| Formula | Symmetry | Case | Method | Remark | Result |
|---|---|---|---|---|---|
| TiRuSi(001) surface | #62 | 3.6 Å thick film | GGA-PBE | - | average distance from each atom to its closest neighbor 2.432 angstrom; extent of the slab's atomic coordinates along the surface normal 2.351 angstrom; shortest interatomic distance 2.388 angstrom |
| Cs₂PtBr₆ | - | slab cut parallel to the (110) plane, film thickness ~8 Å, plane indexed on the ordered lattice, I replacing the outermost Br atoms | GGA-PBE | - | average distance from each atom to its closest neighbor 2.824 angstrom; vertical distance between the top and bottom atoms 7.752 angstrom; nearest-neighbour separation between a substitutional atom and the host film 2.663 angstrom |
| GaAlSb₂(11-20) surface | #160 | 6.5 Å thick film | GGA-PBEsol | - | average distance from each atom to its closest neighbor 2.655 angstrom; extent of the slab's atomic coordinates along the surface normal 4.905 angstrom; shortest interatomic distance 2.641 angstrom |
| PtNiGe₂(100) surface | #31 | 3.6 Å thick film | GGA-PBEsol | - | average distance from each atom to its closest neighbor 2.459 angstrom; extent of the slab's atomic coordinates along the surface normal 2.783 angstrom; shortest interatomic distance 2.459 angstrom |
| Be2CdZnTe3Se | Cm | (010) surface, 8.2 Å film | GGA-PBEsol | - | average distance from each atom to its closest neighbor 2.371 angstrom; extent of the slab's atomic coordinates along the surface normal 6.766 angstrom; shortest interatomic distance 2.148 angstrom |
| Al₂AsSb(11-20) surface | #156 | 6.3 Å thick film | GGA-PBE | - | average distance from each atom to its closest neighbor 2.514 angstrom; extent of the slab's atomic coordinates along the surface normal 4.911 angstrom; shortest interatomic distance 2.438 angstrom |
| SnCuO2 | Cm | sheet, 2 layers | rVV10 | - | average distance from each atom to its closest neighbor 1.977 angstrom; vertical distance between the top and bottom atoms 16.12 angstrom; avg. interlayer spacing 9.675 angstrom |
| Au | - | slab cut parallel to the (111) plane, ~12 Å thick | GGA-PBEsol | doubtful | average distance from each atom to its closest neighbor 2.889 angstrom; vertical distance between the top and bottom atoms 9.433 angstrom |
| InP(110) surface | - | 6.3 Å thick film | GGA-PBE | - | average distance from each atom to its closest neighbor 2.559 angstrom; extent of the slab's atomic coordinates along the surface normal 4.659 angstrom; shortest interatomic distance 2.540 angstrom |
| GaAl2SbAs2 | P3m1 | (11-20) surface, 4.2 Å film | GGA-PBE | - | average distance from each atom to its closest neighbor 2.467 angstrom; extent of the slab's atomic coordinates along the surface normal 2.992 angstrom; shortest interatomic distance 2.422 angstrom |
| A7 Sb(0001) surface | - | 11.1 Å thick film | GGA-PBEsol | - | average distance from each atom to its closest neighbor 2.922 angstrom; extent of the slab's atomic coordinates along the surface normal 8.920 angstrom; shortest interatomic distance 2.918 angstrom |
| SrCaBr4 | R-3m | (11-20) surface, 10.4 Å film | GGA-PBE | - | average distance from each atom to its closest neighbor 2.984 angstrom; extent of the slab's atomic coordinates along the surface normal 8.154 angstrom; shortest interatomic distance 2.867 angstrom |
| BiSb₃S₃Te₃ | #8 | 2D form, 1L | PBE+D3(BJ) | - | average distance from each atom to its closest neighbor 2.844 angstrom; vertical distance between the top and bottom atoms 7.208 angstrom; a 4.087 angstrom; unit-cell parameter b 7.050 angstrom |
| In₃NP₂(11-20) surface | #156 | 5.9 Å thick film | r²SCAN | - | average distance from each atom to its closest neighbor 2.321 angstrom; extent of the slab's atomic coordinates along the surface normal 4.706 angstrom; shortest interatomic distance 2.073 angstrom |
| CdSiN₂(11-20) surface | #160 | 6.3 Å thick film | GGA-PBE | - | average distance from each atom to its closest neighbor 1.821 angstrom; extent of the slab's atomic coordinates along the surface normal 5.696 angstrom; shortest interatomic distance 1.654 angstrom |
| Hf₄S₄Te₃Se | - | 2D form | GGA-PBEsol | - | average distance from each atom to its closest neighbor 2.615 angstrom; vertical distance between the top and bottom atoms 3.253 angstrom; a 7.403 angstrom; mean Te–neighbor distance (3 nearest neighbors) 2.879 angstrom; mean Se–neighbor distance (3 nearest neighbors) 2.655 angstrom |